DFT results

When CaZnNp2O8 (Cmmm, No. 65) is calculated with r2SCAN, the theoretical minimum vertical gap between the valence and conduction bands is 1.49 eV and the theoretical band gap including spin-orbit coupling is 1.14 eV. We ran HSE06 on nickel titanate (P1, No. 1) and found that its theoretical minimum vertical gap between the valence and conduction bands is 3.69 eV. We ran HSE06 on Rb2CdPuSe4 (P2/m, No. 10) and found that its theoretical minimum vertical gap between the valence and conduction bands is 1.21 eV. We ran r2SCAN+U+rVV10 on Cs2CuBrCl3 (I4mm) and found that its theoretical minimum vertical gap between the valence and conduction bands is 0.67 eV.